{"formula": "rutile VO2", "sg": "P42/mnm", "xc": "PBEsol", "near-Fermi-level density of states (DOS, window half-width ≈ 0.2 eV) [states/eV per atom]": 0.521, "spin polarization ratio near the Fermi energy [%]": 91.15, "maximum local spin moment [Bohr magnetons]": 0.820}
{"formula": "monoclinic ordered MoS1.5Se0.5", "sg": "C2/m, #12", "case": "+0.8% biaxial strain in the (100) plane", "xc": "PBE+D3(BJ)", "reciprocal of the direction-averaged inverse hole effective mass [m_e]": 0.735, "strain energy per atom [meV per atom]": 1.679, "direction-averaged in-plane stress σ_ip (positive for tension) [GPa]": 2.053}
{"formula": "monoclinic B3N2P", "sg": "Cm, #8", "xc": "LDA", "remark": "doubtful: it includes the strain energy of another functional's geometry", "formation energy from the elements [eV per atom]": -0.79}
{"formula": "monoclinic Si2GeO6", "sg": "C2, #5", "xc": "GW (G0W0 from PBE)", "calculated energy gap [eV]": 7.66}
{"formula": "ScAsSe2Te", "case": "2D form", "xc": "HSEsol", "remark": "doubtful", "EA [eV]": 4.19}
{"formula": "trigonal InBNSb", "sg": "P3m1, #156", "case": "-1.2% biaxial strain in the (0001) plane", "xc": "PBEsol", "calculated energy gap [eV]": 0.00}
{"formula": "monoclinic NaVP2S7", "sg": "C2, #5", "xc": "PBEsol", "maximum local spin moment [Bohr magnetons]": 1.712}
{"formula": "tetragonal HfNbN2", "sg": "P4/mmm, #123", "case": "on the lattice of HfVN2", "xc": "LAK", "near-Fermi-level density of states (DOS, window half-width ≈ 0.2 eV) [states/eV per atom]": 0.402, "mean Fermi velocity ⟨v_F⟩ [10⁵ m/s]": 8.721}
{"formula": "tetragonal Mg3SSe2", "sg": "I-4m2, #119", "xc": "HSE06@PBE", "calculated energy gap [eV]": 3.61}
{"formula": "tetragonal PbSrTi2O6", "sg": "P4mm, #99", "case": "+3% uniaxial strain along [110], other dimensions held", "xc": "rVV10", "strain energy per atom [meV per atom]": 9.756, "uniaxial stress (tension positive) [GPa]": 8.297}
{"formula": "trigonal zinc germanium dinitride (ZnGeN2)", "sg": "P3m1, #156", "xc": "PBEsol", "calculated density [g/cm^3]": 5.968, "avg. NN distance r_NN [Å]": 1.881, "lattice parameter a [Å]": 3.175, "c lattice constant [Å]": 5.291, "mean first-shell distance ⟨R⟩ for the Ge site [Å]": 1.796}
{"formula": "cubic SrCaHfZrO6", "sg": "F-43m, #216", "case": "at 12 GPa", "xc": "PBEsol", "mean atomic volume [Å3/atom]": 12.9}
{"formula": "KCdI3", "sg": "Pm-3m", "xc": "PBEsol", "mean atomic volume [Å3/atom]": 40.3}
{"formula": "PtPd2NiSi4", "sg": "Pm", "case": "+2% biaxial strain in the (001) plane, other dimensions held", "xc": "LDA", "avg. NN distance r_NN [Å]": 2.373, "minimum first-shell distance around Pd [Å]": 2.414, "first-shell Pd bond distance (max.) [Å]": 2.878}
{"formula": "trigonal Hf2SnO6", "sg": "P-3m1, #164", "xc": "MACE-MPA-0+D3(BJ) (machine-learned potential)", "mean atomic volume [Å3/atom]": 10.8}
{"formula": "rhombohedral LiScS2", "sg": "R-3m, #166", "xc": "PBE", "lowest zone-center optical phonon frequency (negative if imaginary) [1/cm]": 181.3}